Calculated properties

r2SCAN run on orthorhombic NbO4Tl (Pnc2), in the InNbO4 lattice finished: static dielectric constant = 28.4